Simulation summary

crystal, space group, system, theory, remark, result
interstitial H at the Σ9 (221)[1-10] symmetric tilt grain boundary in diamond-cubic Si, -, "charge state 0, one solute atom per 1.33 nm²", DFT-r2SCAN, not checked against measurements, "E_seg at the most stable segregation site, relative to an interstitial site in bulk Si (negative if bound) -0.23 eV"
reaction Ni(Me-amd)2* → Ni(CH3NC(CH3)NCH2)(Me-amd)* + H* on Al/Ni-terminated NiAl(110) precovered with 11.0 H per nm², -, "1.64 nm² cell, Me-amd: N,N'-dimethylacetamidinate", harmonic transition-state theory on r2SCAN+rVV10//rev-vdW-DF2, "the same calculation in rev-vdW-DF2 missed its lab check on clean surfaces' barriers; may be too fast, as any rise to the separated fragments isn't counted", "log10 k_fwd (s⁻¹) at 200 °C -7.3; log10 k_fwd (s⁻¹) at 300 °C -3.8; log10 k_fwd (s⁻¹) at 400 °C -1.4; log10(reaction probability per collision from the gas) at 300 °C, site blocking by the layer ignored 0.0"
"Si0.5Ge0.5(100)-(2×1), with one H on each dimer atom", -, "etch step (*Ge)(*Si)(*SiH)GeH + HF(g) → (*Ge)(*SiH)GeHF + *SiH (HF breaking the Ge-Si back bond), at the Ge that starts bonded to H at 1.54, Si at 2.40, Si at 2.46 and Ge at 2.44 Å, whose 2.40 Å bond breaks, 1.22 nm² cell", r2SCAN+rVV10, one random arrangement of the alloy, "out-of-plane dipole change per cell at the transition state (relative to the surface before reaction, positive outwards) -0.11 e Å; Hirshfeld charge of the reacting Si in the TS -0.04 e; Hirshfeld charge of the reacting Ge in the TS 0.19 e; Hirshfeld charge of the reacting F in the TS -0.15 e; Hirshfeld charge of the reacting H in the TS 0.04 e; change in the slab's outward dipole per simulation cell from the unreacted surface to the products before desorption -0.18 e Å"
the intermediate in the aqueous cleavage of the Al-N bond of Al(OH)2(H2O)-NH2 (a cluster model of AlN) by HBr, -, "3 further explicit waters, etchant at 1 mol/L, its parts already together, a path on which the metal first binds the new group; at this point: with the bond whole and a new group other than water on the metal", ωB97M-V/SMD//B3LYP-D4, -, Al–N(leaving group) Wiberg bond index 0.40; IAO partial charge of the central Al 1.38 e; IAO charge on the leaving N -0.82 e; Al–Br Wiberg index for the newly created bond 0.53
monoclinic zirconium oxide, -, "(Si(Zr)–Cl(O)) defect complex, charge 0, spin 1/2, on the O site with 3 Zr at a mean 2.09 Å, about C1 symmetry, nucleus: Zr with 7 O at 2.05 to 2.32 Å, 5.65 Å from the atom with the most spin", DFT-HSE06, this charge is never the stable one, Voronoi spin population of the atom 0.007 electrons; s contribution to the site's PAW-sphere spin magnetisation 0.002 electrons; d-projected spin magnetization within the atom's PAW sphere 0.005 electrons
O vacancy near the SiO₂/4H-SiC interface on the polar basal-plane faces, -, "5.2 Å into the amorphous SiO2 from interface 1, the Si face, (0001), of 4H-SiC against SiO2, total charge 0, reaction: Si-Si + a free H atom → Si• + H-Si, or a bridge of H", DFT-r2SCAN, one path at one site in one model; the start is hardly a minimum; not checked against measurements, "energy difference between final and initial states, E_f − Ei -1.94 eV"
disilicon dinitride oxide, Cmc2₁, "cleavage on the (100) plane, sinoite structure, axes c < b < a, cut through an atomic plane whose atoms are shared between the two sides, O-terminated on both", DFT-r2SCAN, "not checked against measurements; this cut was chosen for its relaxed work, and a flat one may break fewer bonds", "rigid decohesion energy (sum over both surfaces, no relaxation) 6.81 J/m2; critical cleavage stress σc for rigid separation 54.8 GPa; separation δ at maximum traction 0.45 Å; unrelaxed cleavage energy per broken bond 5.67 eV"
dissociation of adsorbed SiH₃CH₃ into adsorbed CH₃ and SiH₃ on the Si-terminated (112) surface of tetragonal WSi₂ carrying 14.5 Si adatoms per nm², -, supercell area of 1.24 nm², r2SCAN+rVV10//rev-vdW-DF2, not checked against measurements; the surface itself rearranges; the layer rearranges into a lower form than its reference; an adsorbed state may be short-lived; the search may have missed a lower arrangement of the layer, reaction energy for separately adsorbed reactants and products -1.52 eV
gaseous InH(NMe2)2, -, name: bis(dimethylamido)hydridoindium, G0W0@ωB97X-D3(BJ)//ωB97X-D3(BJ), not checked against measurements, "binding energy of occupied level 8 counted down from the HOMO, degenerate levels counted once 13.6 eV; binding energy of occupied level 9 counted down from the HOMO, degenerate levels counted once 14.8 eV; binding energy of occupied level 10 counted down from the HOMO, degenerate levels counted once 15.1 eV; binding energy of occupied level 11 counted down from the HOMO, degenerate levels counted once 15.4 eV; binding energy of occupied level 12 counted down from the HOMO, degenerate levels counted once 16.2 eV; binding energy of occupied level 13 counted down from the HOMO, degenerate levels counted once 19.6 eV"
"hydroxylated monoclinic HfO2(-111), with 2.3 terminal OH and 2.3 bridging OH per nm²", -, "O atom (bonded to C and Ti, and to Hf of the surface; one of 2 alike) of intact adsorbed Ti(OiPr)4, coverage 0.57 per nm²", r2SCAN ΔSCF on r2SCAN+rVV10 geometries, not checked against measurements, O 1s binding energy shift referenced to the O bonded to C and Ti in gas-phase TTIP -0.22 eV; initial-state part of the O 1s shift (relative to O bonded to C and Ti in gaseous Ti(OiPr)4) 0.80 eV; final-state (screening) part of the O 1s shift (relative to O bonded to C and Ti in gaseous Ti(OiPr)4) -1.02 eV
sublimation 1/2 Ti2(hmds)2(C3H9NSi)2(NMe2)2(s) → TiC11H33N3Si3(g) (C3H9NSi has SMILES C[Si](C)(C)[N-2]), -, "molecular crystal, space group C2/c, Z = 2 in the primitive cell", rev-vdW-DF2, this method missed its lab check on differences between like compounds; this functional's sublimation energies depend on the pseudopotentials, "static energy of sublimation ΔE_sub, phonons and molecular vibrations excluded 247.6 kJ mol⁻¹; Δ_subH at 298 K (approximated by static Δ_subE − 2RT) 242.6 kJ mol⁻¹"
the aqueous cleavage of the Si-Ge bond of SiH(OH)2-GeH3 (a cluster model of SiGe) by water (helped by NH3), -, "3 further explicit waters, etchant at 1 mol/L, associative path", ωB97M-V/SMD//B3LYP-D4, "this method missed its lab check; in ωB97M-V/SMD it lies below a neighboring minimum, so is no barrier from that side", ΔG‡(TS2) with respect to the separated reactants for Si–Ge bond scission at 25 °C 34.5 kJ mol⁻¹
gaseous TiCp(NH2)3, -, name: triamido(cyclopentadienyl)titanium, G0W0@ωB97X-D3(BJ)//ωB97X-D3(BJ), not checked against measurements, "binding energy of occupied level 13 counted down from the HOMO, degenerate levels counted once 18.0 eV; binding energy of occupied level 14 counted down from the HOMO, degenerate levels counted once 22.5 eV; binding energy of occupied level 15 counted down from the HOMO, degenerate levels counted once 25.0 eV; binding energy of occupied level 16 counted down from the HOMO, degenerate levels counted once 27.0 eV"
Au_Ru in a-Ru₄₆W₂₈N₂₆, -, mean of the per-site values, RPBE on r2SCAN geometries, not checked against measurements; a learned potential made the glass; only 2 sites gave a value, E_sub with μ_Au and μ_Ru set to the bulk elements 0.69 eV
near-interface Ge DB (three Ge back bonds) with extra H in GeO₂/Ge(110), -, 0.9 Å from interface 1 on the Ge side, DFT-r2SCAN, one site in one model; a lower structure may be missing; not checked against measurements, "energy released on binding a free H atom, with the defect in charge state 0 both before and after 3.12 eV; energy gained on binding a free hydrogen atom when the Fermi level lies at the valence band maximum of germanium 3.03 eV; binding energy referenced to a single H atom in vacuum (Fermi level midway between the Ge VBM and CBM, positive for exothermic binding) 2.90 eV; binding energy Eb with respect to a free H atom (EF at the Ge CBM, Eb > 0 if bound) 2.77 eV"
clean silver (111) surface, -, "ordered monolayer of the thiol C7H8S (R-SH → RS* + ½ H2, R = benzyl), grafting density 4.63 molecules/nm², 2 per simulation cell", rev-vdW-DF2, this kind of calculation missed its lab check; without the metal adatoms that real thiolates bind; such changes were mostly too negative, work function difference (coated minus uncoated) -0.70 eV